Simulation summary

With SevenNet-0 (machine-learned potential), we obtain for Cd5PbTe6 [#146] a formation energy of -0.46 eV per atom.